Computed values

r2SCAN+D3(BJ) gives MgZnPt3Si in R3m (remark: doubtful) an electronic DOS in a window of about ±0.2 eV centered on the Fermi energy of 0.169 states/eV per atom.
r²SCAN gives TaPt3 in Pm-3m (+1% biaxial strain in the (110) plane) an electronic DOS in a window of about ±0.2 eV centered on the Fermi energy of 1.208 states/eV per atom, a ⟨vF⟩ of 2.595 10⁵ m/s, a strain-induced change in total energy of 3.304 meV per atom and a mean in-plane stress (negative in compression) of 3.470 GPa.
LAK predicts that molybdenum(III) chloride (MoCl3) in Pm-3m (remark: doubtful: a missing or small moment may come from starting with too little spin, or none) has an electronic DOS in a window of about ±0.2 eV centered on the Fermi energy of 1.281 states/eV per atom and a ⟨vF⟩ of 3.170 10⁵ m/s.
r²SCAN predicts that elemental tantalum (Ta) in Pm-3n has an electronic DOS in a window of about ±0.2 eV centered on the Fermi energy of 0.770 states/eV per atom, a G_VRH of 69.21 GPa, a modulus of elasticity (Hill average) of 186.7 GPa, an elastic tensor component C11 of 316.5 GPa, an elastic tensor component C12 of 150.8 GPa and an elastic tensor component C44 of 61.35 GPa. Experimentally, Ta (Im-3m) has a shear modulus of 66.4 GPa. Experimentally, Ta (bcc, Im-3m) has a Young's modulus of 190 GPa (293 K).
GGA-PBEsol predicts that ordered Mo1.5W1.5Si in R32 (+1% biaxial strain in the (0001) plane) has an electronic DOS in a window of about ±0.2 eV centered on the Fermi energy of 0.460 states/eV per atom, a strain-induced change in total energy of 4.105 meV per atom and a mean in-plane stress (negative in compression) of 4.493 GPa.
HSE gives Fe3NiN4 in P-43m an electronic DOS in a window of about ±0.2 eV centered on the Fermi energy of 0.300 states/eV per atom.
TM gives Sn3Se4 in C2/m (at 4.5 GPa) an electronic DOS in a window of about ±0.2 eV centered on the Fermi energy of 0.338 states/eV per atom.
LDA predicts that Co3Ga2Al2 in R-3m has an electronic DOS in a window of about ±0.2 eV centered on the Fermi energy of 0.698 states/eV per atom.